Relaxed structures from a DFT study of these cases, among others:
- the reaction OH(surface) + HBr(g) → Br(surface) + H2O(g) on a rearranged form of hydroxylated tetragonal SrTiO3(001), SrO-ended, with OH that bridge two Sr and lattice OH, after replacing 0.8 OH per nm² by Br
- the reaction OH(surface) + 1/2 Br2(g) → Br(surface) + 1/2 O2(g) + 1/2 H2(g) on a rearranged form of hydroxylated tetragonal SrTiO3(001), SrO-ended, with OH that bridge two Sr and lattice OH, after replacing 0.8 OH per nm² by Br
- the reaction OH(surface) + HBr(g) → Br(surface) + H2O(g) on a rearranged form of hydroxylated tetragonal SrTiO3(001), SrO-ended, with OH that bridge two Sr and lattice OH, after replacing 1.7 OH per nm² by Br
- the reaction OH(surface) + 1/2 Br2(g) → Br(surface) + 1/2 O2(g) + 1/2 H2(g) on a rearranged form of hydroxylated tetragonal SrTiO3(001), SrO-ended, with OH that bridge two Sr and lattice OH, after replacing 1.7 OH per nm² by Br
- the reaction OH(surface) + HBr(g) → Br(surface) + H2O(g) on a rearranged form of hydroxylated tetragonal SrTiO3(001), SrO-ended, with OH that bridge two Sr and lattice OH, after replacing 3.3 OH per nm² by Br
- the reaction OH(surface) + 1/2 Br2(g) → Br(surface) + 1/2 O2(g) + 1/2 H2(g) on a rearranged form of hydroxylated tetragonal SrTiO3(001), SrO-ended, with OH that bridge two Sr and lattice OH, after replacing 3.3 OH per nm² by Br
- the removal of one surface atom as SrBr2(g) on a rearranged form of hydroxylated tetragonal SrTiO3(001), SrO-ended, with OH that bridge two Sr and lattice OH, after replacing 3.3 OH per nm² by Br
- the reaction OH(surface) + HBr(g) → Br(surface) + H2O(g) on a rearranged form of hydroxylated tetragonal SrTiO3(001), SrO-ended, with OH that bridge two Sr and lattice OH, after replacing 5.0 OH per nm² by Br

They can include metastable forms and reference structures, such as a clean host or a free molecule. Learned potentials proposed many of the starting structures, and made any amorphous part.

The surface at one coverage (1 Br, 15 H, 63 O, 24 Sr and 16 Ti atoms), relaxed in r2SCAN+rVV10 with the first 52 atoms held:
119
Lattice="11.0046 0 0 0 11.0046 0 0 0 32" pbc="T T F"
H 7.202 3.811 2.001
H 1.052 4.454 2.002
H 1.699 9.312 2
H 6.559 9.95 2.001
O 7.132 3.881 2.954
O 1.125 4.382 2.954
O 1.627 9.383 2.953
O 6.628 9.88 2.954
H 2.567 8.441 3.75
H 5.689 10.823 3.749
H 8.071 2.937 3.75
H 0.185 5.322 3.752
O 5.189 0.32 4.47
O 8.568 2.433 4.471
O 10.689 5.822 4.472
O 3.065 7.939 4.47
Sr 2.659 0.046 4.571
O 10.838 0.168 4.592
O 2.918 2.586 4.591
Sr 0.096 2.71 4.569
Sr 5.461 2.849 4.569
Sr 2.797 5.41 4.571
Sr 8.16 5.549 4.572
O 5.336 5.67 4.591
O 8.421 8.091 4.593
Sr 5.598 8.211 4.57
Sr 10.963 8.352 4.569
Sr 8.299 10.91 4.571
O 6.912 4.096 6.231
O 1.341 4.164 6.23
O 1.41 9.598 6.231
O 6.843 9.667 6.232
Ti 10.989 0.018 6.427
O 6.875 1.38 6.446
Ti 2.769 2.735 6.428
O 9.629 4.127 6.438
Ti 5.487 5.519 6.428
O 1.373 6.882 6.445
Ti 8.273 8.237 6.431
O 4.128 9.629 6.438
Ti 5.491 0.014 6.511
O 1.373 1.379 6.488
Ti 8.268 2.739 6.513
O 4.128 4.127 6.488
Ti 10.993 5.516 6.512
O 6.875 6.882 6.488
Ti 2.765 8.243 6.513
O 9.63 9.63 6.49
O 4.135 1.363 6.721
O 9.615 1.387 6.721
O 4.112 6.889 6.72
O 9.636 6.866 6.723
Sr 8.224 0.02 8.44
Sr 5.531 2.737 8.438
Sr 10.985 2.78 8.439
O 8.113 2.897 8.389
O 0.144 5.355 8.388
Sr 2.724 5.522 8.439
Sr 8.268 5.474 8.44
Sr 0.028 8.23 8.433
Sr 5.483 8.281 8.438
O 2.604 8.407 8.387
O 5.646 10.858 8.388
Sr 2.777 10.979 8.433
O 2.584 2.91 8.478
O 5.661 5.347 8.477
O 8.094 8.421 8.479
O 0.165 10.845 8.484
O 4.112 1.381 10.154
O 9.642 1.364 10.173
O 4.131 6.875 10.154
O 9.623 6.892 10.154
Ti 0.002 -0.001 10.321
O 6.879 1.379 10.349
Ti 2.76 2.755 10.331
Ti 5.492 5.513 10.332
Ti 8.251 8.246 10.332
O 4.126 4.13 10.449
O 9.628 4.126 10.356
O 1.37 6.883 10.356
O 4.125 9.635 10.365
Ti 5.488 0.024 10.479
O 1.373 1.376 10.483
Ti 8.275 2.73 10.487
Ti 10.983 5.518 10.478
O 6.875 6.882 10.456
Ti 2.771 8.235 10.488
O 9.632 9.632 10.478
O 1.393 4.112 10.642
O 6.859 4.149 10.641
O 6.896 9.614 10.644
O 1.357 9.652 10.651
Sr 8.177 0.017 12.322
O 5.334 0.191 12.279
O 8.425 2.575 12.286
Sr 5.581 2.746 12.322
Sr 10.985 2.826 12.318
Sr 8.268 5.43 12.318
Sr 2.668 5.526 12.334
O 10.822 5.677 12.278
O 2.911 8.088 12.285
Sr 0.031 8.206 12.278
Sr 5.474 8.331 12.329
Sr 2.803 10.981 12.277
O 3.076 2.464 12.423
O 5.183 5.815 12.424
O 8.55 7.935 12.423
O 10.708 0.294 12.468
H 2.571 2.941 13.154
H 5.678 5.331 13.154
H 8.064 8.434 13.153
H 0.106 10.901 13.265
O 1.599 3.893 13.916
O 6.649 4.371 13.926
O 7.107 9.397 13.915
Br 1.247 9.757 14.745
H 1.617 3.844 14.873
H 6.622 4.4 14.883
H 7.16 9.371 14.872

The surface at one coverage (2 Br, 14 H, 62 O, 24 Sr and 16 Ti atoms), relaxed in r2SCAN+rVV10 with the first 52 atoms held:
118
Lattice="11.0046 0 0 0 11.0046 0 0 0 32" pbc="T T F"
H 7.202 3.811 2.001
H 1.052 4.454 2.002
H 1.699 9.312 2
H 6.559 9.95 2.001
O 7.132 3.881 2.954
O 1.125 4.382 2.954
O 1.627 9.383 2.953
O 6.628 9.88 2.954
H 2.567 8.441 3.75
H 5.689 10.823 3.749
H 8.071 2.937 3.75
H 0.185 5.322 3.752
O 5.189 0.32 4.47
O 8.568 2.433 4.471
O 10.689 5.822 4.472
O 3.065 7.939 4.47
Sr 2.659 0.046 4.571
O 10.838 0.168 4.592
O 2.918 2.586 4.591
Sr 0.096 2.71 4.569
Sr 5.461 2.849 4.569
Sr 2.797 5.41 4.571
Sr 8.16 5.549 4.572
O 5.336 5.67 4.591
O 8.421 8.091 4.593
Sr 5.598 8.211 4.57
Sr 10.963 8.352 4.569
Sr 8.299 10.91 4.571
O 6.912 4.096 6.231
O 1.341 4.164 6.23
O 1.41 9.598 6.231
O 6.843 9.667 6.232
Ti 10.989 0.018 6.427
O 6.875 1.38 6.446
Ti 2.769 2.735 6.428
O 9.629 4.127 6.438
Ti 5.487 5.519 6.428
O 1.373 6.882 6.445
Ti 8.273 8.237 6.431
O 4.128 9.629 6.438
Ti 5.491 0.014 6.511
O 1.373 1.379 6.488
Ti 8.268 2.739 6.513
O 4.128 4.127 6.488
Ti 10.993 5.516 6.512
O 6.875 6.882 6.488
Ti 2.765 8.243 6.513
O 9.63 9.63 6.49
O 4.135 1.363 6.721
O 9.615 1.387 6.721
O 4.112 6.889 6.72
O 9.636 6.866 6.723
Sr 8.225 0.021 8.437
Sr 5.53 2.733 8.441
Sr 10.982 2.78 8.435
O 8.111 2.904 8.389
O 0.14 5.353 8.387
Sr 2.723 5.524 8.437
Sr 8.274 5.478 8.443
Sr 0.028 8.237 8.442
Sr 5.479 8.283 8.434
O 2.61 8.407 8.388
O 5.642 10.856 8.387
Sr 2.773 10.981 8.442
O 2.583 2.908 8.482
O 5.67 5.346 8.478
O 8.085 8.411 8.483
O 0.168 10.849 8.479
O 4.119 1.389 10.171
O 9.647 1.375 10.156
O 4.145 6.878 10.155
O 9.621 6.891 10.171
Ti 11.002 0.002 10.334
O 6.887 1.368 10.34
Ti 2.75 2.753 10.324
Ti 5.5 5.504 10.334
O 1.385 6.87 10.339
Ti 8.253 8.255 10.325
O 9.627 4.129 10.369
O 4.125 9.631 10.369
Ti 5.481 0.025 10.489
O 1.385 1.371 10.484
Ti 8.264 2.737 10.473
O 4.12 4.13 10.452
Ti 10.983 5.527 10.489
O 6.887 6.874 10.484
Ti 2.762 8.239 10.473
O 9.623 9.632 10.452
O 1.391 4.101 10.649
O 6.858 4.139 10.644
O 1.356 9.641 10.643
O 6.893 9.603 10.65
Sr 8.206 0.036 12.292
O 5.351 0.177 12.284
O 8.418 2.56 12.274
Sr 10.945 2.777 12.282
Sr 8.289 5.431 12.339
Sr 2.704 5.538 12.291
O 10.854 5.679 12.284
O 2.916 8.062 12.273
Sr 5.443 8.279 12.282
Sr 2.786 10.934 12.338
O 10.688 0.29 12.414
Sr 5.598 2.736 12.353
O 5.186 5.792 12.414
Sr 0.096 8.238 12.352
O 3.066 2.468 12.456
O 8.568 7.97 12.457
H 5.693 5.314 13.15
H 0.191 10.816 13.15
H 2.65 2.853 13.255
H 8.152 8.356 13.255
O 6.66 4.377 13.903
O 1.158 9.879 13.903
Br 1.492 3.981 14.719
Br 6.989 9.484 14.719
H 6.615 4.423 14.86
H 1.112 9.924 14.86

The surface at one coverage (4 Br, 12 H, 60 O, 24 Sr and 16 Ti atoms), relaxed in r2SCAN+rVV10 with the first 52 atoms held:
116
Lattice="11.0046 0 0 0 11.0046 0 0 0 32" pbc="T T F"
H 7.202 3.811 2.001
H 1.052 4.454 2.002
H 1.699 9.312 2
H 6.559 9.95 2.001
O 7.132 3.881 2.954
O 1.125 4.382 2.954
O 1.627 9.383 2.953
O 6.628 9.88 2.954
H 2.567 8.441 3.75
H 5.689 10.823 3.749
H 8.071 2.937 3.75
H 0.185 5.322 3.752
O 5.189 0.32 4.47
O 8.568 2.433 4.471
O 10.689 5.822 4.472
O 3.065 7.939 4.47
Sr 2.659 0.046 4.571
O 10.838 0.168 4.592
O 2.918 2.586 4.591
Sr 0.096 2.71 4.569
Sr 5.461 2.849 4.569
Sr 2.797 5.41 4.571
Sr 8.16 5.549 4.572
O 5.336 5.67 4.591
O 8.421 8.091 4.593
Sr 5.598 8.211 4.57
Sr 10.963 8.352 4.569
Sr 8.299 10.91 4.571
O 6.912 4.096 6.231
O 1.341 4.164 6.23
O 1.41 9.598 6.231
O 6.843 9.667 6.232
Ti 10.989 0.018 6.427
O 6.875 1.38 6.446
Ti 2.769 2.735 6.428
O 9.629 4.127 6.438
Ti 5.487 5.519 6.428
O 1.373 6.882 6.445
Ti 8.273 8.237 6.431
O 4.128 9.629 6.438
Ti 5.491 0.014 6.511
O 1.373 1.379 6.488
Ti 8.268 2.739 6.513
O 4.128 4.127 6.488
Ti 10.993 5.516 6.512
O 6.875 6.882 6.488
Ti 2.765 8.243 6.513
O 9.63 9.63 6.49
O 4.135 1.363 6.721
O 9.615 1.387 6.721
O 4.112 6.889 6.72
O 9.636 6.866 6.723
Sr 8.224 0.024 8.441
Sr 5.526 2.729 8.441
Sr 10.981 2.776 8.442
O 8.11 2.9 8.388
O 0.144 5.356 8.386
Sr 2.722 5.526 8.44
Sr 8.275 5.475 8.443
Sr 0.025 8.232 8.441
Sr 5.479 8.28 8.441
O 2.608 8.403 8.386
O 5.646 10.86 8.387
Sr 2.774 10.979 8.441
O 2.588 2.917 8.482
O 5.668 5.34 8.481
O 8.09 8.421 8.483
O 0.165 10.844 8.483
O 4.106 1.38 10.171
O 9.634 1.356 10.173
O 4.131 6.858 10.168
O 9.609 6.883 10.17
Ti 0.001 -0.001 10.328
Ti 2.747 2.756 10.328
Ti 5.503 5.502 10.327
O 1.368 6.889 10.348
Ti 8.249 8.258 10.328
O 6.87 1.387 10.351
O 9.64 4.119 10.353
O 4.138 9.621 10.352
Ti 5.489 0.018 10.479
O 1.368 1.388 10.471
Ti 8.267 2.742 10.481
O 4.14 4.118 10.469
Ti 10.991 5.52 10.479
O 6.87 6.89 10.469
Ti 2.765 8.244 10.479
O 9.642 9.621 10.472
O 1.404 4.121 10.651
O 6.872 4.156 10.652
O 6.907 9.623 10.652
O 1.369 9.657 10.65
Sr 8.207 0.06 12.326
O 5.335 0.17 12.273
O 8.423 2.585 12.274
Sr 5.555 2.701 12.326
Sr 10.952 2.805 12.323
Sr 8.311 5.455 12.329
Sr 2.701 5.561 12.328
O 10.838 5.674 12.273
O 2.92 8.086 12.272
Sr 0.052 8.205 12.324
Sr 5.449 8.311 12.325
Sr 2.807 10.959 12.326
O 10.714 0.296 12.439
O 3.047 2.46 12.437
O 5.208 5.801 12.435
O 8.549 7.96 12.437
H 2.652 2.855 13.247
H 5.603 5.407 13.245
H 8.154 8.357 13.246
H 0.105 10.905 13.249
Br 1.52 3.988 14.687
Br 6.736 4.273 14.687
Br 7.02 9.489 14.686
Br 1.24 9.772 14.686

A gas (2 Br and 1 Sr atoms), relaxed in r2SCAN+rVV10:
3
pbc="F F F"
Sr -0.004 -0.123 -0.575
Br 2.608 0.068 0.269
Br -2.604 0.055 0.306

The surface at one coverage (6 Br, 10 H, 58 O, 24 Sr and 16 Ti atoms), relaxed in r2SCAN+rVV10 with the first 52 atoms held:
114
Lattice="11.0046 0 0 0 11.0046 0 0 0 32" pbc="T T F"
H 7.202 3.811 2.001
H 1.052 4.454 2.002
H 1.699 9.312 2
H 6.559 9.95 2.001
O 7.132 3.881 2.954
O 1.125 4.382 2.954
O 1.627 9.383 2.953
O 6.628 9.88 2.954
H 2.567 8.441 3.75
H 5.689 10.823 3.749
H 8.071 2.937 3.75
H 0.185 5.322 3.752
O 5.189 0.32 4.47
O 8.568 2.433 4.471
O 10.689 5.822 4.472
O 3.065 7.939 4.47
Sr 2.659 0.046 4.571
O 10.838 0.168 4.592
O 2.918 2.586 4.591
Sr 0.096 2.71 4.569
Sr 5.461 2.849 4.569
Sr 2.797 5.41 4.571
Sr 8.16 5.549 4.572
O 5.336 5.67 4.591
O 8.421 8.091 4.593
Sr 5.598 8.211 4.57
Sr 10.963 8.352 4.569
Sr 8.299 10.91 4.571
O 6.912 4.096 6.231
O 1.341 4.164 6.23
O 1.41 9.598 6.231
O 6.843 9.667 6.232
Ti 10.989 0.018 6.427
O 6.875 1.38 6.446
Ti 2.769 2.735 6.428
O 9.629 4.127 6.438
Ti 5.487 5.519 6.428
O 1.373 6.882 6.445
Ti 8.273 8.237 6.431
O 4.128 9.629 6.438
Ti 5.491 0.014 6.511
O 1.373 1.379 6.488
Ti 8.268 2.739 6.513
O 4.128 4.127 6.488
Ti 10.993 5.516 6.512
O 6.875 6.882 6.488
Ti 2.765 8.243 6.513
O 9.63 9.63 6.49
O 4.135 1.363 6.721
O 9.615 1.387 6.721
O 4.112 6.889 6.72
O 9.636 6.866 6.723
O 8.146 2.845 8.391
O 0.129 5.366 8.373
O 5.65 5.371 8.442
Sr 0.057 8.197 8.429
Sr 5.484 8.243 8.423
O 2.609 8.425 8.388
O 5.6 10.877 8.405
Sr 8.202 0.073 8.451
O 2.566 2.809 8.5
Sr 5.527 2.791 8.461
Sr 10.941 2.803 8.453
Sr 2.753 5.529 8.463
Sr 8.215 5.468 8.482
O 8.157 8.489 8.459
O 0.173 10.867 8.538
Sr 2.831 10.955 8.477
O 4.162 6.919 10.095
O 9.633 6.944 10.19
Ti 8.284 8.26 10.242
O 6.868 1.404 10.292
Ti 2.685 2.788 10.303
O 9.6 4.108 10.297
O 1.332 6.905 10.302
Ti 0.064 10.954 10.34
O 9.666 1.334 10.384
O 4.072 1.382 10.391
O 4.125 4.057 10.421
O 6.948 6.961 10.444
O 4.158 9.628 10.422
Ti 5.502 0.029 10.487
Ti 8.257 2.778 10.464
O 1.311 4.052 10.535
Ti 0.004 5.513 10.48
Ti 5.422 5.492 10.472
Ti 2.772 8.14 10.508
O 6.874 4.148 10.557
O 6.963 9.671 10.597
O 1.384 1.355 10.729
O 9.685 9.642 10.681
O 1.406 9.652 10.709
Sr 8.178 0.104 12.248
O 10.694 5.566 12.224
Sr 5.516 8.3 12.168
O 5.529 0.168 12.315
Sr 5.61 2.746 12.299
O 8.271 2.65 12.304
O 5.397 5.773 12.273
O 2.888 8.024 12.306
Sr 10.872 2.968 12.368
Sr 2.953 10.819 12.404
Sr 8.122 5.293 12.518
Sr 0.27 7.983 12.472
Br 2.787 2.895 13.453
Br 8.319 8.206 13.479
Br 0.012 0.034 13.578
Sr 3.657 6.059 13.999
O 9.736 4.25 14.418
H 10.36 4.943 14.737
Br 6.251 4.245 14.923
Br 4.54 8.831 14.951
H 9.204 3.975 15.176
Br 0.925 6.57 15.151

The surface at one coverage (8 Br, 8 H, 56 O, 24 Sr and 16 Ti atoms), relaxed in r2SCAN+rVV10 with the first 52 atoms held:
112
Lattice="11.0046 0 0 0 11.0046 0 0 0 32" pbc="T T F"
H 7.202 3.811 2.001
H 1.052 4.454 2.002
H 1.699 9.312 2
H 6.559 9.95 2.001
O 7.132 3.881 2.954
O 1.125 4.382 2.954
O 1.627 9.383 2.953
O 6.628 9.88 2.954
H 2.567 8.441 3.75
H 5.689 10.823 3.749
H 8.071 2.937 3.75
H 0.185 5.322 3.752
O 5.189 0.32 4.47
O 8.568 2.433 4.471
O 10.689 5.822 4.472
O 3.065 7.939 4.47
Sr 2.659 0.046 4.571
O 10.838 0.168 4.592
O 2.918 2.586 4.591
Sr 0.096 2.71 4.569
Sr 5.461 2.849 4.569
Sr 2.797 5.41 4.571
Sr 8.16 5.549 4.572
O 5.336 5.67 4.591
O 8.421 8.091 4.593
Sr 5.598 8.211 4.57
Sr 10.963 8.352 4.569
Sr 8.299 10.91 4.571
O 6.912 4.096 6.231
O 1.341 4.164 6.23
O 1.41 9.598 6.231
O 6.843 9.667 6.232
Ti 10.989 0.018 6.427
O 6.875 1.38 6.446
Ti 2.769 2.735 6.428
O 9.629 4.127 6.438
Ti 5.487 5.519 6.428
O 1.373 6.882 6.445
Ti 8.273 8.237 6.431
O 4.128 9.629 6.438
Ti 5.491 0.014 6.511
O 1.373 1.379 6.488
Ti 8.268 2.739 6.513
O 4.128 4.127 6.488
Ti 10.993 5.516 6.512
O 6.875 6.882 6.488
Ti 2.765 8.243 6.513
O 9.63 9.63 6.49
O 4.135 1.363 6.721
O 9.615 1.387 6.721
O 4.112 6.889 6.72
O 9.636 6.866 6.723
Sr 10.938 2.791 8.445
O 8.141 2.87 8.38
O 0.186 5.384 8.387
Sr 2.723 5.512 8.447
Sr 10.908 8.231 8.44
O 2.571 8.405 8.45
O 8.137 8.438 8.413
O 5.59 10.89 8.404
Sr 2.839 0.034 8.465
Sr 5.584 2.692 8.462
O 2.627 2.888 8.483
O 5.501 5.289 8.472
Sr 8.262 5.482 8.466
Sr 5.59 8.309 8.486
O 0.228 10.876 8.508
Sr 8.222 10.989 8.515
O 9.649 6.878 10.111
O 6.825 6.848 10.183
O 4.101 1.434 10.336
O 6.866 1.404 10.32
O 9.712 1.387 10.274
Ti 2.752 2.789 10.281
O 9.651 4.085 10.281
Ti 5.572 5.502 10.283
O 4.029 6.861 10.314
Ti 2.765 8.287 10.28
Ti 10.98 10.951 10.303
O 9.706 9.598 10.416
O 4.06 9.658 10.385
O 6.812 4.102 10.526
Ti 10.893 5.531 10.471
O 1.364 6.953 10.506
Ti 8.218 8.193 10.488
Ti 5.606 10.998 10.547
O 1.411 1.41 10.643
Ti 8.274 2.73 10.561
O 1.407 4.133 10.575
O 6.834 9.575 10.572
O 4.09 4.133 10.683
O 1.395 9.655 10.75
Sr 2.863 0.047 12.217
Sr 10.949 2.883 12.222
Sr 2.619 5.55 12.221
O 5.363 0.149 12.329
Sr 5.665 2.703 12.335
O 10.861 5.537 12.287
O 8.319 7.867 12.251
O 8.357 2.707 12.374
Sr 10.825 8.165 12.358
Sr 6.184 8.89 12.955
Br 5.582 5.863 13.08
Br 10.895 0.041 13.359
Br 2.92 8.312 13.436
Br 2.813 2.789 13.541
Sr 8.674 5.49 13.563
Sr 8.463 1.39 14.647
Br 6.454 3.358 15.249
Br 10.451 3.511 15.168
Br 10.165 7.463 15.172
Br 6.974 10.033 15.519
